compound; space group; functional; volume per atom [Å³ per atom]
Ge2SiH; P1, #1; r2SCAN+rVV10; 18.0
TiCu2P2; P-3m1; r2SCAN; 14.2